DFT results

Compound & System & Functional & Remark & Result \\
\hline
pseudomorphic Zr film on V(100) & - & PBEsol & the same calculation in r2SCAN+rVV10 missed its lab check on wetting & formation energy per atom of monolayer 1 relative to the unstrained bulk metal (negative = wetting) -0.45 eV; layer-resolved formation energy per atom, ML 2, relative to unstrained bulk metal 0.30 eV; layer-resolved formation energy per atom, ML 3, relative to unstrained bulk metal -0.13 eV; Δγ for the first monolayer, bulk-metal reference -0.83 J m-2; monolayer binding energy per adatom, relative to atoms in vacuum, for the first ML (> 0 if bound) 7.24 eV; energy cost per atom of placing the first monolayer in the second layer, with the substrate's top layer above it 1.36 eV \\
gas-phase reaction AlBrI2 → AlBrI + I & - & a collision-limit estimate on CCSD(T)//PBE0-D3(BJ) with Lindemann falloff & not checked against measurements & log10 of an upper bound on the rate constant in s⁻¹ at 300 °C, in 100 Pa of N2 -16.3 \\
Si(NH2)3–NHBH2 in aqueous solution & reactant, before attack at the bond written as a dash & B3LYP-D4/C-PCM & - & Si–N distance to the leaving group 1.760 angstrom \\
elementary step MoO(CH3)Cl* + * → MoO(CH3)* + Cl* on Mo(110) & - & optB88-vdW//rev-vdW-DF2 & this method puts whole depositions too far uphill & reaction energy with each species adsorbed separately -0.58 eV \\
Co(EtCp)2 adsorbed on Al/Co-terminated CoAl(110) precovered with 1.9 CH3CH(CH2)CH3 per nm² & 1.6 nm² cell & r2SCAN+rVV10//rev-vdW-DF2 & the same calculation in rev-vdW-DF2 missed its lab check on clean surfaces; the energy of spin polarization is rev-vdW-DF2's; the program warned about an electronic state; the slab's lower magnetic state isn't used & adsorption energy ΔE_ads (exothermic negative) -1.44 eV; E_ads − E_ads(clean surface), positive if weaker 0.36 eV \\
gas-phase dissociation W(CO)5(CNMe)⁺ → W(CO)4(CNMe)⁺ + CO & CNMe: methyl isocyanide & ωB97M-V//ωB97X-D3(BJ) & not checked against measurements; far from the other functionals & D(0 K) 1.70 eV \\
AlMe2Cl adsorbed on Si0.5Ge0.5(100)-(2×1), with one H on each dimer atom & non-dissociative adsorption, θ = 0.82 nm⁻² & r2SCAN+rVV10 & one random arrangement of the alloy & shortest interfacial Al-H bond, adsorbate Al to substrate H 1.90 angstrom; largest Δr(Al–Cl) upon adsorption 0.043 angstrom; largest Δr(Al–C) upon adsorption 0.013 angstrom \\
amorphous In-Ga-Zn-O (In:Ga:Zn = 2:1:1) & In atom (bonded to 5 O; to 6 O without the defect; 3.28 Å from the defect) at interstitial H (charge -1; as H on metal; nearest metals Ga at 1.5 Å, In at 2.3 Å, In at 2.9 Å, In at 3.1 Å and In at 3.3 Å) & r2SCAN & not checked against measurements; a learned potential made the glass; usually not the lowest form at this charge; includes a lasting rearrangement of the glass; without the cell's charged background, about 0.2 eV higher per unit of positive charge; with the core hole its sign may differ & initial-state In 1s core-level shift (CLS) from the mean In binding energy in the defect-free film 0.45 eV; initial-state In 1s core-level binding energy shift relative to the same atom in the defect-free structure 0.06 eV \\
adsorbed InI3 on hydroxylated alpha-Al2O3(0001), 15.3 bridging OH/nm² & non-dissociative adsorption, θ = 0.73 nm⁻² & HSE06-D3//r2SCAN+rVV10 & not checked against measurements; counts from the monomer, though the vapour can be largely dimers & adsorbate binding energy Eb (more negative = stronger binding) -2.78 eV \\
amorphous SiO2 film surface with an areal OH density of 4.1/nm² & reaction O-H* + Hf(NMe2)4 → O-Hf(NMe2)3* + HNMe2 (Hf(NMe2)4 = tetrakis(dimethylamido)hafnium) at a full inhibitor layer of 2,2,6,6-tetramethyl-3,5-heptanedione (enol) (bound by Hthd + OH* → C11H19O2* + H2O; 1.4 per nm²), less one molecule per cell,, 1.45 nm² surface unit cell, gas-phase pressure of 10 Pa & transition-state theory on HSE06-D3(BJ)//r2SCAN+rVV10 & not checked against measurements; from a constrained structure, not a true saddle; one patch of a glass that a learned potential made; other bonds change too; the slab has a lower form; with estimated vibrations & log10 of the site-normalized net reaction rate in s⁻¹ at 150 °C, with competing channels neglected 4.1; log10 of the site-normalized net reaction rate in s⁻¹ at 250 °C, with competing channels neglected 3.2; log10 of the site-normalized net reaction rate in s⁻¹ at 350 °C, with competing channels neglected 1.9 \\
fluorinated bixbyite Y2O3(111) with 3.1 F/nm² & reaction YCl2* + F* → Y vacancy + YFCl2(g) at a top Y atom (originally bonded to 3 O and 3 F), 1.94 nm² surface cell & RPBE//r2SCAN+rVV10 & not checked against measurements; a state may be metastable & ΔE_des of the etch product 5.82 eV \\
monoclinic ZrO2(-111) ALD starting surface with 4.5 bridging hydroxyls (OH) per nm² & reaction O-H* + AlMe2Cl → O-AlMeCl* + CH4 (first ligand exchange), 1.33 nm² surface cell & r2SCAN+rVV10 & this method missed its lab check on barriers; a lower path may exist & forward reaction barrier from the adsorbed state 0.64 eV; TS energy vs. separated reactants -1.96 eV; backward barrier from the adsorbed products 1.68 eV \\
NiCl2(10-14) surface & reaction Ni* + 2 Cl* + CH3OH(g) → Ni vacancy + NiCl(OCH3)(g) + HCl(g) at a top Ni atom (originally bonded to 5 Cl), 1.44 nm² surface cell & HSE06-D3(BJ)//r2SCAN+rVV10 & r2SCAN+rVV10 missed its lab check on which materials etch & ΔE_overall per atom removed 4.01 eV \\
wurtzite Al0.75Sc0.25N with 16.7% La on the cation sublattice & zero external stress, random alloy modelled by one Al28Sc12La8N48 SQS & r2SCAN & the same calculation in r2SCAN+rVV10 missed its lab check & optical dielectric constant normal to the c-axis 5.65; εzz^∞ (z ∥ c) 5.76 \\
gas-phase dissociative electron attachment e⁻ + SnHMe3 → SnHMe2 + CH3⁻ & - & r2SCAN-D4//ωB97X-D3(BJ) & not checked against measurements & thermochemical threshold at 0 K 2.81 eV \\
m-HfO2 & H interstitial defect neighboring a F interstitial defect, total spin moment of 1 μB in the +1 charge state and 0 μB in the 0 charge state & HISS & - & configuration coordinate displacement ΔQ for the +1/0 transition 3.78 amu^½ Å; maximum atomic displacement between charge states +1 and 0 0.31 angstrom \\